Computed values

Ga$_{2}$Al$_{2}$AsP$_{2}$Sb in Cmm2 by PBEsol => m$_{e}$* 0.13 m_0